Calculated properties

Compound; Symmetry; Case; Method; Remark; Isotropic ¹⁷⁷Hf hyperfine coupling a [MHz]; Axial ¹⁷⁷Hf hyperfine coupling b (A∥ = a + 2b) [MHz]
monoclinic HfO2; P21/c; N on O's site next to interstitial F, charge -1, spin 1/2, on the O site with 3 Hf at a mean 2.08 Å, about C1 symmetry, nucleus: Hf with 7 O at 2.04 to 2.25 Å, 4.37 Å from the atom with the most spin; r²SCAN on HSE06 geometries; "this charge is never the stable one; the isotropic part lacks core polarization"; 8.40; 1.14